Calculated properties

crystal, space group, system, theory, remark, result, observed
Cs₂Cu₂CrTe₄, C2/m, -, DFT-PBEsol, -, density of states within about 0.4 eV of the Fermi level 0.399 states/eV per atom; spin polarisation near the Fermi level 22.14 %; largest spin moment on one atom 3.047 μB, -
(100)-oriented tetragonal CsAgCl₂ surface, -, 7.4-Å-thick slab, DFT-r2SCAN, -, electron affinity 2.54 eV, -
Ta2V2CrMn, P4mm, -, PBEsol+DMFT, -, largest lasting moment of a d shell in the paramagnet 0.248 μB; largest instantaneous moment of a d shell 1.908 μB; mass enhancement of the quasiparticles 1.212, -
LaCeCoNiN, Imma, -, DFT-r2SCAN, -, magnetic moment 0.34 μB/atom, -
(110)-oriented MoRhPt surface, I4mm, 5.8-Å-thick slab, DFT-HSE06, -, calculated band gap 0.00 eV, -
ordered NbAs₀.₂₅P₀.₇₅, Pm, "lead substitutional on arsenic (site 2 of 2), substituted fraction x = 1/4", TM, doubtful: it includes the strain energy of another functional's geometry, substitution energy 3.57 eV, -
(112̄0)-oriented InAl₃P₂Sb₂ surface, P3m1, 10.4-Å-thick slab, DFT-HSE06, -, calculated band gap 1.60 eV, -
Sr2SnI6, C2/m, "sheet, 1 layer", optB86b-vdW, doubtful: it includes the strain energy of another functional's geometry, formation energy -1.58 eV/atom, -
PtBi₂Se, R3̄m, "tellurium substitutional on selenium, substituted fraction x = 1/7", DFT-HSE06, -, density of states within about 0.4 eV of the Fermi level 0.416 states/eV per atom, -
MgCd₂STe₂, Cm, -, HSE06+SOC, -, calculated widest gap near the Fermi level 1.520 eV; calculated gap between filled and empty levels 1.520 eV, -
La2PtNi3As4, C222, "Co substituting for Ni (5-fold site), 1 in 9", DFT-HSE06, -, substitution energy 0.63 eV, -
MgMoPd6, P4/mmm, "neutral Pd vacancy (next to 2 Mg, 2 Mo and 8 Pd), 32-atom cell", DFT-PBEsol, -, density of states within about 0.4 eV of the Fermi level 0.606 states/eV per atom, -
lanthanum scandate (LaScO₃), P6̄m2, -, DFT-HSE06, -, formation energy -3.33 eV/atom, -
Pd3Ni, P63/mmc, "(0001) surface, 8.8 Å film", DFT-r2SCAN, -, magnetic moment 0.53 μB/atom, -
(010)-oriented PtAu₄Ag surface, Cmc2₁, 7.4-Å-thick slab, DFT-HSE06, "doubtful: the cells may differ in a second way, such as a distortion that only some of them made, so their differences needn't come from the stated change", work function 5.06 eV, -
ScTi3As2, I4mm, -, DFT-r2SCAN, -, calculated band gap 0.00 eV, -
(010)-oriented Sc₅MoN₆ surface, C2/m, 4.7-Å-thick slab, PET-OMat-S (machine-learned potential), -, surface energy 2.48 J/m2, -
Ti3C2O, C2/m, "(010) surface, 9.1 Å film", HISS, doubtful: it includes the strain energy of another functional's geometry, surface energy 2.74 J/m2, -
Ta₂Nb₂V₃C₇, R3̄m, "lead substitutional on vanadium (site 2 of 2), doped with 11.1% lead", r2SCAN+SOC, -, density of states within about 0.4 eV of the Fermi level 0.433 states/eV per atom, -
UHg₂, P6/mmm, -, DFT-PBEsol, -, lattice constant a 5.068 Å; lattice constant c 2.950 Å; density 16.18 g/cm³; mean distance to the nearest neighbour 2.934 Å; shortest distance between two atoms 2.926 Å, "a = 4.976, c = 3.218 Å (AlB2 type), density = 15.29 g/cm³ (hexagonal)"
YPt2Ge2, P4/nmm, "neutral C interstitial, 30-atom cell", DFT-PBEsol, -, largest shift of a host atom 0.265 Å, -
MgRh₂BiO₆, R3, "carbon substitutional on oxygen (3-fold site), substituted fraction x = 1/24", DFT-r2SCAN, -, density of states within about 0.4 eV of the Fermi level 0.257 states/eV per atom, -
Pt3AuAs8, R-3, "neutral As vacancy (next to 1 As and 3 Pt), 24-atom cell", MN15-L, -, density of states within about 0.4 eV of the Fermi level 0.290 states/eV per atom, -
(101̄0)-oriented SrAu₆Si surface, R3̄m, 5.8-Å-thick slab, DFT-PBEsol, -, surface energy 0.80 J/m2, -